crystal & space group & system & functional & remark & formation energy [eV] \\
\hline
Zr$_{3}$Co$_{2}$PdAl$_{3}$ & P31m & neutral Pd-on-Al antisite (Pd$_{Al}$), 27-atom cell, from the pure elements & SevenNet-l3i5 (machine-learned potential) & doubtful: it relaxed to a cell whose proportions differ from the given one's by over 8% & 0.05 \\